Simulation summary

1. am-InGaZnO₄ with a surface OH concentration of 6.9 per nm², surface O atom (bonded to Ga and In, and to Ti of the adsorbate; 0.4 Å below the adsorbate-free surface's top heavy atom) beside the adsorbed product of the step O-Ti(NMe2)3* + H2O → O-Ti(NMe2)2(OH)* + HNMe2 (earlier: Ti(NMe2)4 binds at O-H and loses NMe2 as HNMe2), adsorbed at an areal density of 0.86/nm²: r²SCAN+rVV10 (remark: one small patch, and a learned potential made the glass; the surface is metastable, as it has a lower form; the product may have lower forms) bond length d(O-Ga) 1.92 Å, bond length d(O-In) 2.06 Å, O–Ti bond length to the adsorbate 1.99 Å
2. GaAs(110), with one OH on each top Ga and one H on each top As, surface O atom (bonded to Ga, and to In of the adsorbate; level with the adsorbate-free surface's top heavy atom) beside the adsorbed product of the step O-H* + InMe3 → O-InMe2* + CH4, coverage 0.74 per nm²: r²SCAN+rVV10 (remark: the surface is metastable, as it has a lower form; the product may have lower forms) bond length d(O-Ga) 1.76 Å, O–In bond length to the adsorbate 2.08 Å